Within DFT-r2SCAN, neutral V_C in trigonal CN₂Nb₆ (P3̄m1) (supercell size: 36 atoms) is found to have a density of states within about 0.4 eV of the Fermi energy of 0.491 states/eV per atom.
Bi_Sn in LiNbO3-type MnO₃Sn (substitution level 1/8) was studied in DFT-r2SCAN (remark: doubtful), where its density of states within about 0.4 eV of the Fermi energy equals 0.146 states/eV per atom and its electron spin polarization in an energy window around EF equals -43.06 %.
Cd_Li in tetragonal FeLiP (P4/nmm) (25% Cd-doped) was studied in DFT-PBE, where its density of states within about 0.4 eV of the Fermi energy equals 0.381 states/eV per atom.
I substituting for Se (site 4 of 4) in Hf2ZrSe4Te2 (P3m1) (1 in 16) was studied in DFT (LDA), where its density of states within about 0.4 eV of the Fermi energy equals 0.297 states/eV per atom.
orthorhombic HfSi₂Ti (Pmc2₁) was studied in PW91 (remark: doubtful: the average over energy may be far from the value at the Fermi level itself, and can even change the other way), where its density of states within about 0.4 eV of the Fermi energy equals 0.372 states/eV per atom.
Within DFT-PBEsol, As_Ge (site 2 of 3) in trigonal GeSn (P3m1) (substitution level 1/12) is found to have a density of states within about 0.4 eV of the Fermi energy of 0.201 states/eV per atom.
Within WC, Ti substituting for Ca in 6R-CaSi2 (R-3m) (1 in 8) is found to have a density of states within about 0.4 eV of the Fermi energy of 0.281 states/eV per atom, an electron spin polarization in an energy window around EF of 20.47 %, a net spin magnetic moment per cell of 1.346 μB and a maximum local spin moment of 1.004 μB.
C substituting for N (next to 2 Mo and 4 Nb) in NbMoN2 (Pmm2) (25% C) was studied in DFT-r2SCAN, where its density of states within about 0.4 eV of the Fermi energy equals 0.233 states/eV per atom.
Cl_B (site 1 of 2) in orthorhombic B₂NbTa (Amm2) (7.14% Cl-doped) was studied in DFT-PBE, where its density of states within about 0.4 eV of the Fermi energy equals 0.337 states/eV per atom.
Ru2Al3 (I4/mmm) was studied in DFT-r2SCAN, where its density of states within about 0.4 eV of the Fermi energy equals 0.276 states/eV per atom.
Within DFT-PBE, tetragonal IrPd (P4/mmm) is found to have a density of states within about 0.4 eV of the Fermi energy of 1.281 states/eV per atom, a Drude plasma energy ħω_p averaged over directions of 7.702 eV, a Drude ħω_p (ab-plane component) of 7.794 eV, a Drude plasma energy ħω_p along the c axis of 7.513 eV, a direction-averaged ρλ of 4.902 10⁻¹⁶ Ω m² and a basal-plane ρλ of 4.983 10⁻¹⁶ Ω m².
Within DFT-PBE, neutral W_Mo (next to 5 Ge and 5 Si) in tetragonal Ge₄Mo₃Si₄W (P4mm) (supercell size: 24 atoms) is found to have a density of states within about 0.4 eV of the Fermi energy of 0.203 states/eV per atom.
Within PBE+D3(BJ), Mo_W (site 2 of 2) in orthorhombic NbS₈TaW₂ (Pmm2) (substitution level 1/4) (remark: doubtful) is found to have a density of states within about 0.4 eV of the Fermi energy of 0.421 states/eV per atom.
Within DFT-PBEsol, neutral V_S (site 4 of 4) in monoclinic S₅Se₂Sn₄Te (Cm) (supercell size: 24 atoms) is found to have a density of states within about 0.4 eV of the Fermi energy of 0.174 states/eV per atom.
C substituting for N in Al2NP (R-3m) (25% C) was studied in PBE+D3, where its density of states within about 0.4 eV of the Fermi energy equals 0.194 states/eV per atom.
WMo2ReS8 (Pm) was studied in PBE+D3(BJ) (remark: doubtful), where its density of states within about 0.4 eV of the Fermi energy equals 0.334 states/eV per atom.